First-principles data

HSE06 hybrid DFT gives Br5Li2NaTl2 [Cm] an E_f of -1.4 eV/atom.

HSE06 hybrid DFT predicts that BaTlO6I [P312] has an E_f of -1.1 eV/atom.

HSE06 hybrid DFT predicts that Cd2Hg2SeTe3 [R3m] has an E_f of -0.4 eV/atom.

HSE06 hybrid DFT predicts that Ag2GeTe3 [Cmc21] has an E_f of -0.2 eV/atom.

DFT-LDA gives Au3Si [Cmmm] an E_f of 0.1 eV/atom.

HSE06 hybrid DFT gives ordered Mg0.8Zn0.2S0.6Se0.4 [Cm] an E_f of -1.4 eV/atom.

r2SCAN+rVV10 predicts that CuRh3Al4 [Im-3m] (remark: doubtful: it includes the strain energy of another functional's geometry) has an E_f of -0.9 eV/atom.

HSE06 hybrid DFT predicts that N3TaZr2 [Immm] has an E_f of -1.5 eV/atom.

DFT (PBEsol) predicts that Ba4AsBr4Cl [Immm] has an E_f of -2.1 eV/atom.

r2SCAN meta-GGA predicts that Ti2VZn [P4/mmm] has an E_f of -0.1 eV/atom.

HSE06 hybrid DFT predicts that ordered Ge0.75Sn0.25S0.75Se0.25 [R3m] (remark: doubtful: it relaxed to a cell whose proportions differ from the given one's by over 8%) has an E_f of -0.2 eV/atom.

optB86b-vdW gives Hf4O9Sn [C2] an E_f of -3.2 eV/atom.

DFT (PBEsol) predicts that AuInTi [F-43m] has an E_f of -0.3 eV/atom.

SCAN gives AsInSb2Se2Te4 [Pm] (remark: doubtful: it includes the strain energy of another functional's geometry) an E_f of -0.2 eV/atom.

rSCAN predicts that Ta2NbWC2 [P3m1] has an E_f of -0.5 eV/atom.

r2SCAN+D3(BJ)-ATM gives Li2SnSrTe4 [I-42m] (remark: doubtful: it includes the strain energy of another functional's geometry) an E_f of -1.0 eV/atom.